Computed values

According to RPBE//rev-vdW-DF2, CH$_3$CH$_2$I* dissociation to C$_2$H$_5$* + I* on F/Ru(0001) with 11.8 F atoms/nm² (1.02 nm² cell) (remark: the layer rearranges into a higher form than its reference, and a lower one may exist; the barrier may be far too high, as the path may not begin at the reactant's lowest pose; only an estimate, as no saddle converged) has a reverse activation energy relative to the separately adsorbed products of 1.56 eV.
At the RPBE on r2SCAN+rVV10 geometries level, a wurtzite AlN(0001) thin film sandwiched between WSi$_2$(110) electrodes under short-circuit conditions (8 cation planes thick, tetragonal WSi2 strained to fit the film, abrupt single-domain model, polarized from bottom to top, with one N vacancy in the outermost layer at the bottom interface, one per 75 Å², neutral cell) (remark: not checked against measurements; an electrode reconstructed) shows an uncorrected E$_{vac}$ relative to N$_2$ at 0 K of 2.58 eV.
At the DD-PBE0 level, O_i defect in amorphous Ga-Zn oxide, cation ratio Ga:Zn = 1:2 (at a site where it rests at charge 0 as a peroxide ion, with O bonded to Zn at 1.96 Å, Ga at 1.98 Å, and O bonded to Ga at 1.89 Å, Zn at 2.08 Å) (remark: a learned potential made the glass; not checked against measurements, and a related check on crystals missed; a single hole may be bound too weakly; one site in one model) shows an effective correlation energy U_eff of -0.51 eV.
At the DD-PBE0 on HSE06 geometries level, a complex of Ga substituting for Al and La substituting for Al in corundum (Al$_2$O$_3$) (charge +1, spin 1/2, about C1 symmetry, nucleus: Al with 6 O at 1.83 to 1.95 Å, 1.92 Å from the atom with the most spin) (remark: the isotropic part lacks core polarization) shows an isotropic component of the aluminum-27 hyperfine interaction of -13.5 MHz and a ²⁷Al anisotropic hyperfine constant b (A∥ = a + 2b) of 2.17 MHz.
At the LAK on r2SCAN geometries level, an O atom (bonded to 2 In and 2 Zn; 2.90 Å from the defect) at an O vacancy with two H 4.1 and 4.2 Å away (charge 0; as two H on metals; the missing O was bonded to 4 In; the metals nearest to the vacant site are In at 2.3 Å, In at 2.6 Å, In at 2.6 Å, In at 2.8 Å and Zn at 3.0 Å) in amorphous indium zinc oxide with an atomic In:Zn ratio of 1:2 (remark: such values missed their lab check; a learned potential made the glass) shows a C_Q(¹⁷O) of -1.87 MHz.
According to CCSD(T) with measured sublimation enthalpies, the reaction Ir(CH2CHCH2)(CO)3(g) + 3 (CH3)2NNH2(g) → Ir(s) + 3 CH3NCH2(g) + 3 HCN(g) + 3 CO(g) + 11/2 H2(g) has a ΔH$_{rxn}$(298 K) of 4.57 eV.
At the HSE06 ΔSCF on r2SCAN+rVV10 geometries level, an F atom (bonded to B, and to Hf of the surface; one of 2 alike) of intact adsorbed BF3 on amorphous HfO$_2$ bearing 6.7 fluorine atoms per square nanometer (coverage 0.84 per nm²) (remark: its lab check passed, but had no case like this; one small patch, and a learned potential made the glass; the surface is metastable, as it has a lower form) shows a F 1s BE (vs. E$_{vac}$ of the adsorbate-free surface, one-point calibration to experiment) of 691.89 eV.
According to rev-vdW-DF2, the Al(CH$_3$)$_2$/RhAl(110) adsorption system (Al/Rh-terminated, 3.0 PF$_3$/nm² preadsorbed) (1.01 nm² cell) has a minimum adsorbate–surface Al–Rh distance of 2.43 Å, a shortest adsorbate-surface Al-Al bond length of 2.96 Å, a minimum adsorbate–surface C–Rh distance of 2.26 Å, a r$_{max}$(Al–C), adsorbate-internal bonds of 2.38 Å and an internal C-H bond length of the adsorbate of 1.10 Å.
According to transition-state theory with Eckart tunneling on PBE0-D3(BJ)//ωB97X-D3(BJ), the gas-phase ligand exchange TaCp(CO)4 + AlCl3 → TaCl(CO)4 + AlCpCl2 (remark: not checked against measurements) has a log₁₀ of the rate coefficient in cm³ molecule⁻¹ s⁻¹ at 100 °C in the high-pressure limit of -27.8, a log₁₀ of the rate coefficient in cm³ molecule⁻¹ s⁻¹ at 200 °C in the high-pressure limit of -23.7, a log₁₀ of the rate coefficient in cm³ molecule⁻¹ s⁻¹ at 300 °C in the high-pressure limit of -21.5 and a log₁₀ of the rate coefficient in cm³ molecule⁻¹ s⁻¹ at 400 °C in the high-pressure limit of -20.5.
At the r2SCAN+rVV10 level, an O atom (in C2H7O3Ti; bonded to C and Ti, and to Ti of the surface) of the adsorbed product of the step O-Ti(OMe)3* + H2O → O-Ti(OH)(OMe)2* + MeOH (earlier: Ti(OMe)4 monomer binds at O-H and loses OMe as MeOH) on surface-hydroxylated anatase TiO$_2$(001) (4.7 OH_t/nm²) (coverage 0.78 per nm²) (remark: the real surface's full reconstruction is left out; the product may have lower forms) shows a length of the O–C bond of 1.42 Å, a length of the O–Ti bond of 1.96 Å, an O(adsorbate)-Ti(surface) bond distance of 2.00 Å and a vertical offset Δz from the highest non-H atom of the pre-adsorption surface of 0.5 Å.
According to ωB97M-V/SMD//B3LYP-D4, the aqueous cleavage of the Si-Si bond of Si(OH)3-SiF3 (a cluster model of silicon) by F⁻ (3 further explicit waters, etchant at 1 mol/L, associative path) (remark: this method missed its lab check; the change with temperature is unreliable) has a maximum Gibbs energy rise from the reactants or any minimum to a later transition state at 80 °C of 34.7 kJ/mol and a log10 of the per-bond transition state theory rate in s⁻¹ at 80 °C in 1 M etchant of 7.7.
At the hybrid DFT (HSE06) level, Ta substituting for Al in AlN (charge -1, spin 3/2, about Cs symmetry, nucleus: Ta with 5 N at 2.08 to 2.79 Å, part of the defect and with the most spin) (remark: transition-metal guests' couplings missed their lab check; sensitive to the k-mesh; much of the isotropic part may be the PAW potential's error; the PAW potential made test molecules' isotropic parts too large; rough, as it's sensitive to the k-mesh; the orbital term is left out, and may be large; the isotropic part lacks core polarization; in a test radical the isotropic part was over 25% off the all-electron value) shows a Fermi contact term of the ¹⁸¹Ta hyperfine coupling of -75.2 MHz.
At the rev-vdW-DF2//r2SCAN+rVV10 level, the reaction N-H* + AlMe2Cl → N-AlMe2* + HCl (first ligand exchange) on (0001)-oriented beta-Si$_3$N$_4$ with surface concentrations of 6.0 NH$_2$/nm2 and 6.0 NH/nm2 (1.50 nm² cell) (remark: r2SCAN+rVV10 missed its lab check on barriers; the saddle may be that of another motion) shows a transition-state energy above the adsorbed reactants of 1.72 eV, a relative energy of the TS (separated reactants = 0) of 0.08 eV, a backward barrier from an intermediate of 0.28 eV and an effective activation barrier E$_{eff}$ (maximum height of any state above any preceding state, desorption included) of 1.94 eV.
According to harmonic transition-state theory on rev-vdW-DF2, the reaction Ti(CH3CH(CH3)O)4* + H* → Ti(CH3CH(CH3)O)3* + CH3CH(CH3)OH* on Si-terminated C54-TiSi2(111) (remark: this method missed its lab check on barriers; the saddle is only one stage's, and another may be higher; DFT didn't follow the whole path) has a log10(k$_f$/s⁻¹) at 200 °C, per site at unit coverages of -5.4, a log10(k$_f$/s⁻¹) at 300 °C, per site at unit coverages of -2.2 and a log10(k$_f$/s⁻¹) at 400 °C, per site at unit coverages of 0.2.
According to HISS, a complex of a Te substitutional and a Te substitutional in Si (net spin 0 μB at charge +2 and 1 μB at charge +1) (remark: it has rearranged away from the named sites; such values missed their lab check) has an emission FWHM at 0 K for electron capture in charge state +2 of 0.05 eV and a FWHM at 0 K of the luminescence from hole capture by a centre of charge +1 of 0.06 eV.
According to hybrid DFT (HSE06), a Zn interstitial defect in Ge (at the measured lattice, charge +1, spin 1/2, about Td symmetry, nucleus: Ge with 4 Ge at 2.44 to 2.45 Å, 5.02 Å from the atom with the most spin, mean of 4 alike) (remark: probably depends on the cell's size) has a Voronoi spin population of the atom of 0.055 electrons, a N$_s$↑ − N$_s$↓ in the atom's PAW sphere of 0.009 electrons and an atomic p spin population ρ$_p$ (PAW sphere) of 0.028 electrons.
At the DFT (PBEsol) level, the band of the rock of CH3 bonded to N (the 3rd highest in wavenumber of 4 such; one mode per cell) at the reacting site before the step O-H* + O-SiMe2(NMe2)* → (O)2SiMe2* + HNMe2 (earlier: SiMe2(NMe2)2 binds at O-H and loses NMe2 as HNMe2) on OH-terminated amorphous InGaZnO$_4$ (6.9 OH nm⁻²) (1.2 nm² cell) (remark: such values missed their lab check in r2SCAN+rVV10; one small patch, and a learned potential made the glass) shows a harmonic frequency of 1074 cm-1.
At the ωB97M-V//ωB97X-D3(BJ) level, the vapor-phase conversion of SiF(CH$_3$)$_3$ and Al(CH$_3$)$_3$ into Si(CH$_3$)$_4$ and Al(CH$_3$)$_2$F by exchange of ligands shows an Eckart tunnelling factor κ at 100 °C for the highest TS of 1, an Eckart tunnelling factor κ at 200 °C for the highest TS of 1, an Eckart tunnelling factor κ at 300 °C for the highest TS of 1 and an Eckart tunnelling factor κ at 400 °C for the highest TS of 1.
At the PBEsol on r2SCAN+rVV10 geometries level, a free-standing (0001) film of 6 cation layers cut from hexagonal (P-3m1) La2O3 (indexed on a 3.9 × 3.9 × 6.1 Å cell, 2×2 cell, bare, doped with 2 Sr for La and 1 O vacancy per 53 Å² cell, dopants in the second cation layer) (remark: not checked against measurements) shows a solution energy (taking up rock-salt SrO and giving off hexagonal La2O3) of 0.604 eV per Sr and a ΔE$_{vac}$(doped) − ΔE$_{vac}$(undoped) with ΔE$_{vac}$ taken as dopant-side face minus far face of 0.17 eV.
At the PBEsol on rescaled r2SCAN geometries level, the B–vacancy complex in W (Pm$\bar{3}$n, No. 223) (the lowest of the inequivalent W sites, B next to 8 W, including the vacancy's formation, B taken from α-rhombohedral B) (remark: not checked against measurements) shows a dissolution energy neglecting zero-point vibrations of 2.35 eV.
At the DFT (r2SCAN) level, Zr migration by the vacancy mechanism in Mo3Al (Pm-3n) (on Mo's site, paired with a vacancy of Mo) (remark: this method missed its lab check; an upper bound) shows an extrinsic diffusion activation energy (fixed vacancy concentration) of 3.34 eV.
According to r2SCAN on HSE06 geometries, a complex of Al substituting for In and Mo substituting for In in bixbyite In$_2$O$_3$ (charge +1, spin 1, on the In site with 6 O at a mean 2.18 Å and the In site with 6 O at a mean 2.19 Å, about C1 symmetry, nucleus: In with 6 O at 2.13 to 2.28 Å, 3.31 Å from the atom with the most spin) has a C$_Q$(¹¹⁵In) of -125 MHz and a Voronoi spin population of the atom of 0.008 electrons.
According to DFT (r2SCAN), S on O's site next to Sn on Si's site in alpha-quartz SiO2 (P3221) (net spin 0 μB at charge +2 and 1 μB at charge +1, in a metastable form at charge +2) (remark: it has rearranged away from the named sites; one charge is never the lowest (negative U); one charge would lose its carrier to a band; one vibration describes it poorly; such barriers missed their lab check, and real ones can be far lower) has a classical hole capture barrier at charge +1 from the configuration coordinate diagram of 1.60 eV.
At the hybrid DFT (HSE06) level, C on O's site next to Sc on Zr's site in monoclinic ZrO2 (P21/c) (charge 0, spin 1/2, on the O site with 3 Zr at a mean 2.09 Å, about C1 symmetry, nucleus: O with 3 Zr at 2.15 to 2.25 Å and 1 Sc at 2.21 Å, 2.66 Å from the atom with the most spin) (remark: this charge is never the stable one) shows a principal component of A(¹⁷O) with the smallest absolute value of -14.5 MHz, a principal component of A(¹⁷O) with the second-largest magnitude of -14.8 MHz, a largest-magnitude principal value of the ¹⁷O hyperfine tensor of -33.4 MHz and a core contribution to the ¹⁷O Fermi contact term of 4.70 MHz.